Calculated properties

* KLiSn4I10 (I422): optB88-vdW average volume per atom 38.8 Å^3/atom